Simulation summary

r2SCAN+rVV10 gives a single Mn atom adsorbed on a suspended 2H-MoS2 monolayer (remark: not checked against measurements) a binding energy of the free neutral atom to the sheet (positive if bound) of 1.14 eV. r2SCAN+rVV10 gives an adsorbed Cl atom on suspended monolayer WSe2 (2H phase) under 2% biaxial compression (remark: not checked against measurements) a binding energy of the free neutral atom to the sheet (positive if bound) of 0.98 eV.